DFT results

Q: What does AM05 give for a substitutional iridium atom (Ir$_{Ag}$) in fcc Ag (sublattice concentration 1/27) (remark: doubtful)?
A: The DOS within ~0.4 eV of E$_F$ is 0.274 states/eV per atom.

Q: What does r2SCAN give for the neutral hafnium vacancy (V$_{Hf}$) (6-fold site) in Hf$_3$GeN$_2$ (P6$_3$/mmc) (supercell of 48 atoms)?
A: The DOS within ~0.4 eV of E$_F$ is 0.308 states/eV per atom.

Q: What does PBEsol give for silver-site platinum (Pt$_{Ag}$) (next to 10 Ag and 2 Ni) in NiAg$_8$ (I4/mmm) (sublattice concentration 1/24)?
A: The DOS within ~0.4 eV of E$_F$ is 0.500 states/eV per atom.

Q: What does r2SCAN give for the neutral niobium vacancy (V$_{Nb}$) in Nb$_2$MoRu (P4/mmm) (supercell of 32 atoms)?
A: The DOS within ~0.4 eV of E$_F$ is 0.565 states/eV per atom.

Task: estimate the PBEsol result for FeAl$_6$Si$_2$ (P$\bar{6}$2m).
Answer: DOS within ~0.4 eV of E$_F$ 0.367 states/eV per atom

Q: What does HSEsol give for NaZr2AsTe2 (R-3m)?
A: The DOS within ~0.4 eV of E$_F$ is 0.238 states/eV per atom.

Q: What does r2SCAN give for aluminum-site gallium (Ga$_{Al}$) in Heusler ScAu$_2$Al (sublattice concentration 1/8)?
A: The DOS within ~0.4 eV of E$_F$ is 0.391 states/eV per atom.

Task: estimate the HSE06 result for Y6SbTe3S2 (C2/m).
Answer: DOS within ~0.4 eV of E$_F$ 0.350 states/eV per atom

Q: What does PBEsol give for a neutral Cu vacancy in CaCu2Al (P63/mmc) (32-atom cell)?
A: The DOS within ~0.4 eV of E$_F$ is 0.480 states/eV per atom.

Q: What does PBEsol give for molybdenum-site lutetium (Lu$_{Mo}$) (site 1 of 2) in MoN (P6$_3$/mmc) (dopant: Lu, 25%) (remark: doubtful: the average over energy may be far from the value at the Fermi level itself, and can even change the other way)?
A: The DOS within ~0.4 eV of E$_F$ is 0.335 states/eV per atom.

Q: What does r²SCAN+D3(BJ) give for Cl substituting for Te in Zr4S2Se5Te (P3m1) (1 in 4)?
A: The DOS within ~0.4 eV of E$_F$ is 0.228 states/eV per atom.

Q: What does HSEsol give for aluminum-site gallium (Ga$_{Al}$) (next to 6 Al, 4 Co, 2 Ni and 2 Ru) in Ru$_2$Co$_3$NiAl$_6$ (Pmmm) (sublattice concentration 1/12)?
A: The DOS within ~0.4 eV of E$_F$ is 0.265 states/eV per atom, the spin polarisation near the Fermi level is -11.67 %, the total spin moment per cell is 4.324 μ_B and the maximum atom-resolved spin moment is 1.223 μ_B.

Q: What does r2SCAN give for indium-site cadmium (Cd$_{In}$) (11-fold site) in CaPtIn$_5$ (P4/mmm) (sublattice concentration 1/20)?
A: The DOS within ~0.4 eV of E$_F$ is 0.308 states/eV per atom.

Q: What does HSE06 give for a neutral carbon interstitial defect (C$_{i}$) in PtAu$_3$ (Pmm2) (supercell of 32 atoms)?
A: The DOS within ~0.4 eV of E$_F$ is 0.292 states/eV per atom.

Q: What does PBEsol give for arsenic-site antimony (Sb$_{As}$) (site 2 of 2) in Y$_4$SiAs$_2$Se (I$\bar{4}$m2) (sublattice concentration 1/8)?
A: The DOS within ~0.4 eV of E$_F$ is 0.199 states/eV per atom.

Q: What does HSE06 give for Ni$_3$AgCu$_4$ (Pmm2)?
A: The DOS within ~0.4 eV of E$_F$ is 0.278 states/eV per atom, the spin polarisation near the Fermi level is -17.34 % and the maximum atom-resolved spin moment is 1.013 μ_B.

Task: estimate the r²SCAN+SOC result for gallium-site silicon (Si$_{Ga}$) (site 2 of 2) in Ag$_{12}$Ga$_3$Sn (P4/mmm) (sublattice concentration 1/6) (remark: doubtful: the k-mesh, or the interpolation on it, may be too coarse).
Answer: DOS within ~0.4 eV of E$_F$ 0.329 states/eV per atom

Q: What does PBEsol give for gallium-site iron (Fe$_{Ga}$) in Mn$_3$GaN (Pm$\bar{3}$m) (sublattice concentration 1/7)?
A: The DOS within ~0.4 eV of E$_F$ is 0.898 states/eV per atom, the spin polarisation near the Fermi level is -12.33 %, the total spin moment per cell is 25.54 μ_B and the maximum atom-resolved spin moment is 3.105 μ_B.

Task: estimate the r²SCAN+SOC result for Ir substituting for Ga in V2GaC (P63/mmc) (12.5% Ir).
Answer: DOS within ~0.4 eV of E$_F$ 0.550 states/eV per atom

Q: What does PBEsol give for nickel-site iron (Fe$_{Ni}$) (next to 3 Al, 1 Cu, 4 Hf and 3 Ni) in Hf$_2$Ni$_3$CuAl$_2$ (P3m1) (dopant: Fe, 8.33%)?
A: The DOS within ~0.4 eV of E$_F$ is 0.584 states/eV per atom.

Task: estimate the LDA result for Sc substituting for Sr (site 2 of 3) in Sr3Mn2FeO9 (P3m1) (1 in 9).
Answer: DOS within ~0.4 eV of E$_F$ 0.289 states/eV per atom, spin polarisation near the Fermi level 29.71 %, total spin moment per cell 13 μ_B and maximum atom-resolved spin moment 3.060 μ_B

Q: What does HSE06 give for a neutral B interstitial in Ta3W2Mo2P7 (P3m1) (42-atom cell)?
A: The DOS within ~0.4 eV of E$_F$ is 0.317 states/eV per atom.

Q: What does HISS give for the neutral carbon vacancy (V$_{C}$) (site 1 of 4) in ordered Ge$_{1.75}$Si$_{0.25}$C (P3m1) (supercell of 36 atoms)?
A: The DOS within ~0.4 eV of E$_F$ is 0.106 states/eV per atom.

Task: estimate the PBEsol result for platinum-site zinc (Zn$_{Pt}$) in Fe$_2$PtPd (P2/m) (sublattice concentration 1/8).
Answer: DOS within ~0.4 eV of E$_F$ 0.743 states/eV per atom, spin polarisation near the Fermi level -46.31 %, total spin moment per cell 50.65 μ_B and maximum atom-resolved spin moment 2.896 μ_B